Simulation summary

| Formula | Case | Functional | Remark | Result |
|---|---|---|---|---|
| alpha-quartz germanium dioxide | Y replacing Ge (Y_Ge), total magnetic moment 1 μB for q = 0 and 0 μB for q = -1 | DD-r2SCAN + one-dimensional multiphonon theory with HSE06 coupling | the same atoms are lower as another defect; one vibration describes it poorly; from an extrapolated curve; other routes probably dominate; such values missed their lab check badly, and real capture can be far faster | hole capture cross-section σp at 300 K via direct multiphonon emission, defect charge q = -1 before capture 4.3e-20 cm² |
| amorphous oxide with a metal composition of In:Ga:Zn = 5:1:6 | In atom (bonded to 5 O at 2.05 to 2.40 Å), non-defective cell, melt-quench realization 7 | HSE06 on r2SCAN geometries | such values missed their lab check, which had only other elements; a learned potential made the glass | ¹¹⁵In nuclear quadrupole coupling constant (C_Q) -182 MHz |